formula	symmetry	system	method	remark	result
reaction Ti(CH₃)Cl₃* + SiCl₃* → Ti(CH₃)Cl₂* + SiCl₄* on Si/Ti-terminated C54-TiSi₂(131) (axes a < b < c)	-	-	r²SCAN+rVV10//rev-vdW-DF2	this method puts whole depositions too far uphill	surface reaction energy ΔE, each adsorbate in its own cell 1.41 eV
GaSb (F-43m) with Ge on 6.25% of the Ga sites (1.1×10²¹ cm⁻³)	-	periodic array of neutral dopants, at the undoped r2SCAN+rVV10 lattice, no spin-orbit coupling	LAK on r²SCAN geometries	the same calculation in HSE06 missed its lab check; the sampled k-points may miss some valleys	optical bandgap increase of the undoped host with as many excess electrons in a homogeneous neutralizing background 0.605 eV; Drude effective mass of the pure host with as many conduction electrons on a homogeneous positive background 0.211 m0; unscreened plasma frequency of the undoped host with the same number of electrons in a jellium background 2.68 eV
In-doped wurtzite GaN with In on 8.33% of cation sites	-	(0001) thin film, +2% epitaxial strain, one Ga₄₄In₄N₄₈ SQS supercell, lowest unconstrained path found for ferroelectric switching of 48 f.u.	HSE06 on r²SCAN+rVV10 geometries	not checked against measurements	ΔEsw (switching barrier) 99.8 meV per formula unit
a-InGaZnO₄ at a low density of 5.53 g/cm³	-	metal atom (of those within 4 Å) whose 1s level changes most at interstitial H (charge +1)	HSE06 ΔSCF on r²SCAN geometries	not checked against measurements; a learned potential made the glass; without the cell's charged background, about 0.2 eV higher per unit of positive charge; some sites aren't minima in HSE06; some sites include a lasting rearrangement of the glass	Zn 2p binding energy minus its mean value in the defect-free film (averaged over 13 Zn sites) 0.35 eV; Zn 2p CLS (min. of 13 Zn sites, site BE minus average Zn BE in the defect-free film) -0.26 eV; Zn 2p BE shift vs. the defect-free film's Zn mean (highest of 13 sites occupied by Zn) 0.68 eV
elementary step CoCl₂* → CoCl* + Cl* on CoAl(110) (Al/Co termination) precovered with 6.6 Cl nm⁻²	-	supercell area of 0.91 nm²	r²SCAN+rVV10//rev-vdW-DF2	this method puts whole depositions too far uphill; the energy of spin polarization is rev-vdW-DF2's; the slab's lower magnetic state isn't used; may be off by tenths of an eV, from the treatment of spin	surface reaction energy ΔE, each adsorbate in its own cell 0.39 eV
the reaction Cu(hfac)(cod)* → Cu(cod)* + hfac* on Al-terminated θ-CuAl2(001) precovered with 21.9 Cu per nm²	-	1.83 nm² cell, cod: 1,5-cyclooctadiene, hfac: hexafluoroacetylacetonate	harmonic transition-state theory on r²SCAN+rVV10//rev-vdW-DF2	the same calculation in rev-vdW-DF2 missed its lab check on clean surfaces' barriers; the surface itself rearranges; the layer rearranges into a lower form than its reference; an adsorbed state may be short-lived; it may split as it lands; the saddle has no imaginary mode on a rigid slab; counts from the reactant's rearranged layer; the layer is metastable; an earlier saddle may be higher; may be too fast, as any rise to the separated fragments isn't counted	log10 k_fwd (s⁻¹) at 200 °C 12.3; log10 k_fwd (s⁻¹) at 300 °C 12.3; log10 k_fwd (s⁻¹) at 400 °C 12.3
amorphous InGaZnO_x (In/Ga/Zn molar ratio 1/3/6)	-	Zn atom (bonded to 4 O at 1.89 to 2.06 Å), pristine structure from quench run 7	HSE06 on r²SCAN geometries	such values missed their lab check; a learned potential made the glass	QCC C_Q for Zn-67 28.2 MHz
amorphous In-Ga oxide (In:Ga = 2:1)	-	In atom (neighbours O at 1.99, 2.03, 2.07 and 2.22 Å; nearest metal Ga at 3.00 Å; 2.51 Å from the defect) at an O vacancy (charge +2; the missing O was bonded to 3 In; nearest metals In at 2.2 Å, In at 2.3 Å, In at 2.5 Å, In at 3.4 Å and In at 3.4 Å)	DFT-r2SCAN	such values missed their lab check, which had only other elements; a learned potential made the glass	¹¹⁵In nuclear quadrupole coupling constant (C_Q) 473 MHz; quadrupolar asymmetry parameter ηQ 0.35
the product complex of the gas-phase protolysis Ru(Me-amd)2(CO)2 + CH3CH(CH3)OH → Ru(CH3CH(CH3)O)(Me-amd)(CO)2 + HMe-amd	-	singlet; HMe-amd: N,N'-dimethylacetamidine, Me-amd: N,N'-dimethylacetamidinate	PW6B95-D3(BJ)//ωB97X-D3(BJ)	not checked against measurements	enthalpy change from the free reactants at 298 K -47.2 kJ/mol
S/ZrN(100) with 7.2 S atoms nm⁻² adsorbed on the originally clean surface	-	reaction H2S(g) → S(surface) + H2(g), 0.84 nm² supercell	r²SCAN+rVV10	not checked against measurements; a rebuilt layer, which a real surface needn't reach; the slab may be too thin	average reaction energy from zero to this coverage -1.79 eV
TiN	Fm3̄m, cubic	Re_Ti defect	PBEsol on r²SCAN geometries	not checked against measurements	Re impurity formation energy, referenced to bulk Re and bulk Ti 4.61 eV
β-Si₃N₄	-	(Hᵢ + Si_N) complex, on N bonded to 3 Si at 1.74 Å on average, magnetization 0 μB per cell at charge +2 and 1 μB per cell at charge +1, not the lowest-energy form at charge +2	DD-r²SCAN	one charge is never the lowest (negative U); the pair isn't bound at some charges; such values missed their lab check	Franck–Condon energy EFC in final charge state +2, from the ground-state geometry of initial charge state +1 1.45 eV; HR factor, q = +2, starting at the q = +1 geometry 31; effective phonon frequency ħΩ for charge state +2 in the +2/+1 configuration coordinate diagram 43 meV; Franck–Condon energy EFC in final charge state +1, from the ground-state geometry of initial charge state +2 1.78 eV; HR factor, q = +1, starting at the q = +2 geometry 41; effective phonon frequency ħΩ for charge state +1 in the +2/+1 configuration coordinate diagram 40 meV